Simulation summary

[DFT (LDA)] Se (P3₁21, #152): hole eff. mass (directional harmonic avg.) = 0.225 m0; vs lab value: hole mass = 1.4 m_e (trigonal, density-of-states)
[DFT-PBE] Ag₃AsSe₃ (R3c, #161), -3% biaxial strain in the (0001) plane: hole eff. mass (directional harmonic avg.) = 0.536 m0, strain energy = 2.708 meV atom⁻¹, mean in-plane normal stress in the tension-positive convention = -0.575 GPa
[WC] SnHfSi₂O₈ (I4̄m2, #119): hole eff. mass (directional harmonic avg.) = 2.351 m0
[rev-vdW-DF2] Pb₈SSe₄Te₃ (Pm, #6) (remark: doubtful): hole eff. mass (directional harmonic avg.) = 0.147 m0
[PW91] BiAlO3 (R3m): hole eff. mass (directional harmonic avg.) = 1.420 m0
[WC] TiZrSr₂O₆ (Pmm2, #25), at 8 GPa (remark: doubtful): hole eff. mass (directional harmonic avg.) = 1.276 m0
[LDA+SOC] Mg₃STe₂ (P3m1, #156): hole eff. mass (directional harmonic avg.) = 0.360 m0
[PW91] AlGa₂InO₆ (R3, #146), +0.5% biaxial strain in the (0001) plane: hole eff. mass (directional harmonic avg.) = 1.727 m0
[DFT-PBEsol] SiGe (P2₁/m, #11), -1.2% biaxial strain in the (001) plane (remark: doubtful: the gap is so narrow that the bands may be inverted): hole eff. mass (directional harmonic avg.) = 0.153 m0
[DFT-PBE] Ti₂BaSrO₆ (P4/mmm, #123), on the lattice of SrBaHf2O6 (remark: doubtful): hole eff. mass (directional harmonic avg.) = 1.303 m0
[MS2] Cd₄S₂SeTe (Cm, #8): hole eff. mass (directional harmonic avg.) = 0.312 m0
[DFT-PBE] Na₂H₄NiSe₂O₁₀ (P1̄, #2), +2% biaxial strain in the (100) plane, other dimensions held (remark: doubtful: the differences between the cells may be largely numerical noise or rounding): hole eff. mass (directional harmonic avg.) = 7.369 m0
[DFT (r2SCAN)] SnGeSi₄N₈ (Pm, #6): hole eff. mass (directional harmonic avg.) = 1.197 m0
[DFT-PBEsol] Cs3AgO (P63/mmc) (remark: doubtful): hole eff. mass (directional harmonic avg.) = 1.108 m0
[DFT-PBE] AlGaN₂ (Cm, #8), +1% biaxial strain in the (001) plane: hole eff. mass (directional harmonic avg.) = 0.570 m0, strain energy = 2.368 meV atom⁻¹, mean in-plane normal stress in the tension-positive convention = 3.457 GPa
[WC] CdZnTe2 (R3m), -2.4% biaxial strain in the (0001) plane: hole eff. mass (directional harmonic avg.) = 0.139 m0
[DFT (LDA)] spinel In₂ZnO₄ (Fd3̄m, #227), -1% uniaxial strain along [111] (remark: doubtful): hole eff. mass (directional harmonic avg.) = 1.635 m0
[DFT-PBE] GeSi₂N₄ (Pm, #6), -2.4% biaxial strain in the (100) plane, other dimensions held (remark: doubtful): hole eff. mass (directional harmonic avg.) = 8.899 m0, strain energy = 22.82 meV atom⁻¹
[DFT (LDA)] SnSiO₄ (C2/m, #12), +2% biaxial strain in the (100) plane (remark: doubtful): hole eff. mass (directional harmonic avg.) = 2.340 m0
[GLLB-SC] Mo₃WS₃Te₅ (Pm, #6), at 2 GPa: hole eff. mass (directional harmonic avg.) = 2.249 m0
[DFT-PBE] Ge₃Si₃N₈ (Cc, #9), +3% biaxial strain in the (010) plane (remark: doubtful): hole eff. mass (directional harmonic avg.) = 1.644 m0
[DFT-PBE] Zr2GeSiO8 (Cmm2): hole eff. mass (directional harmonic avg.) = 2.172 m0
[RPBE] Ta₂LiAgO₆ (Cmmm, #65), at 6 GPa: hole eff. mass (directional harmonic avg.) = 0.839 m0
[DFT-PBEsol] Al₃GaO₆ (Cm, #8), +1.2% shear strain between [100] and [010]: hole eff. mass (directional harmonic avg.) = 3.972 m0, strain energy = 0.494 meV atom⁻¹, shear stress τ = 1.367 GPa
[DFT-PBEsol] Zn₃MgO₄ (Pmm2, #25), +1.6% uniaxial strain along [100], other dimensions held (remark: doubtful): hole eff. mass (directional harmonic avg.) = 0.601 m0
[revPBE] Au₃AgO₂ (R3̄m, #166), -0.75% biaxial strain in the (0001) plane: hole eff. mass (directional harmonic avg.) = 0.442 m0, strain energy = 0.688 meV atom⁻¹, mean in-plane normal stress in the tension-positive convention = -0.738 GPa
[rev-vdW-DF2] In₂ClI (Amm2, #38), -0.75% uniaxial strain along [010]: hole eff. mass (directional harmonic avg.) = 0.327 m0, strain energy = 0.090 meV atom⁻¹, uniaxial normal stress (compression negative) = -0.097 GPa
[DFT-PBEsol] ZnMgGe₂O₆ (C2/c, #15), on the lattice of MgZnSi2O6 (remark: doubtful): hole eff. mass (directional harmonic avg.) = 3.325 m0
[DFT (LDA)] HgK₄P₂ (R3̄m, #166): hole eff. mass (directional harmonic avg.) = 2.150 m0
[DFT-PBEsol] Ca₂H₃PO₆ (P6̄2m, #189) (remark: doubtful): hole eff. mass (directional harmonic avg.) = 1.316 m0
[DFT-PBE] monoclinic In₂Ge₂O₇: hole eff. mass (directional harmonic avg.) = 1.153 m0
[DFT-PBE] Ga3AlP4 (Pmm2): hole eff. mass (directional harmonic avg.) = 0.237 m0